1. FeRh2In (P4/mmm, No. 123), 6 GPa: HSE06 D(E) averaged from about 0.2 eV below to about 0.2 eV above EF 0.168 states/eV per atom, spin polarization P close to the Fermi level 47.35 %, largest local magnetic moment (spin contribution) 3.732 μB
2. Ca2ZrFeO6 (Fm-3m, No. 225), lattice fixed to that of Ba2ZrFeO6: r²SCAN D(E) averaged from about 0.2 eV below to about 0.2 eV above EF 0.157 states/eV per atom, spin polarization P close to the Fermi level 100 %, largest local magnetic moment (spin contribution) 3.509 μB
3. ScTiAl6 (P4/mmm, No. 123): HSE06 D(E) averaged from about 0.2 eV below to about 0.2 eV above EF 0.284 states/eV per atom
4. LaRu (Pm-3m, No. 221): rev-vdW-DF2 D(E) averaged from about 0.2 eV below to about 0.2 eV above EF 0.758 states/eV per atom, G_VRH 23.99 GPa, isotropic Young's modulus in the Voigt–Reuss–Hill (VRH) scheme 66.66 GPa, c11 151.0 GPa, c12 74.89 GPa, c44 17.47 GPa
5. Mo6GaSi (Pm-3, No. 200): TPSS D(E) averaged from about 0.2 eV below to about 0.2 eV above EF 0.503 states/eV per atom
6. LuRh2PtB (P4/mmm): PBEsol+SOC D(E) averaged from about 0.2 eV below to about 0.2 eV above EF 0.056 states/eV per atom
7. SrAg2P4 (I4/mmm, No. 139), lattice fixed to that of SrPd2P4: r²SCAN D(E) averaged from about 0.2 eV below to about 0.2 eV above EF 0.349 states/eV per atom
8. Ti2N (Pnnm, No. 58), lattice fixed to that of Zr2N: GGA-PBEsol D(E) averaged from about 0.2 eV below to about 0.2 eV above EF 0.656 states/eV per atom, Drude plasma energy ħω_p averaged over directions 2.981 eV, bulk resistivity × MFP, directional mean 16.05 10⁻¹⁶ Ω m²
9. Mn2FeIn (F-43m, No. 216), lattice fixed to that of Mn2FeAl: GGA-PBEsol (remark: doubtful) D(E) averaged from about 0.2 eV below to about 0.2 eV above EF 0.985 states/eV per atom, Fermi-surface average of vF 1.534 10⁵ m/s, spin polarization P close to the Fermi level 78.21 %, largest local magnetic moment (spin contribution) 2.367 μB
10. Pt2CuGa (Pmmm, No. 47): LDA (VWN) D(E) averaged from about 0.2 eV below to about 0.2 eV above EF 0.255 states/eV per atom, Fermi-surface average of vF 8.510 10⁵ m/s
11. PtSeTe (C2/m, No. 12): HSE06+D3(BJ) D(E) averaged from about 0.2 eV below to about 0.2 eV above EF 0.268 states/eV per atom
12. Ba2Rh (Fm-3m, No. 225), lattice fixed to that of Sr2Rh: r²SCAN+SOC D(E) averaged from about 0.2 eV below to about 0.2 eV above EF 0.676 states/eV per atom
13. Ti4AuIn3 (P4/mmm), on the lattice of Zr4AuIn3: GGA-PBEsol D(E) averaged from about 0.2 eV below to about 0.2 eV above EF 1.044 states/eV per atom
14. WTa2 (P-1, No. 2): GGA-PBEsol D(E) averaged from about 0.2 eV below to about 0.2 eV above EF 0.942 states/eV per atom
15. Hf2Ta3N4 (P-3m1): WC D(E) averaged from about 0.2 eV below to about 0.2 eV above EF 0.338 states/eV per atom
16. YScAg2 (P4/mmm, No. 123), lattice fixed to that of YScCu2: HSEsol D(E) averaged from about 0.2 eV below to about 0.2 eV above EF 0.472 states/eV per atom, Fermi-surface average of vF 6.209 10⁵ m/s